First-principles data

1. MnTe [Cmcm]: PBEsol (remark: doubtful) density 6.978 g cm⁻³, average nearest-neighbor distance 2.774 Å, unit-cell parameter a 3.970 Å, unit-cell parameter c 5.967 Å, average distance from the Mn site to its 8 nearest neighbors 2.846 Å [experiment: MnTe (α, NiAs type, P63/mmc): density 6.062 g/cm³ (298 K, X-ray unit cell volume)]
2. triclinic ordered Si$_{0.5}$Ge$_{1.5}$N$_2$O [P1, #1], +1.6% strain applied along the [010] axis: PBE+D3 calculated E$_g$ (direct) 3.013 eV
3. orthorhombic ordered Ca$_3$AsCl$_{1.5}$Br$_{1.5}$ [Pmmm, #47], -4.5% biaxial strain parallel to (001): PET-OMat-S+D3(BJ) (machine-learned potential) atomic volume 25.6 Å3/atom
4. Sn2GeSi [R3m]: HSE06 calculated band gap 0.55 eV